At the hybrid DFT (HSE06) level, CaHfB2O6 (space group P63/m) shows a calculated band gap of 6.89 eV. At the hybrid DFT (HSE06) level, Pb3BaBr4F4 (space group P4mm) shows a calculated band gap of 3.95 eV.